formula  method  remark  activation energy for migration of the Mo–vacancy pair on W sites [eV]
Mo solute diffusion in the bcc W lattice  RPBE  the same calculation in r2SCAN missed its lab check  1.67